Calculations on Hf3Ti2Rh3 (space group Immm) with DFT (r2SCAN) yield a mean Bader basin volume (Hf) of 14.8 Å³, a mean Bader basin volume (Ti) of 13.3 Å³ and a mean Bader basin volume (Rh) of 22.1 Å³.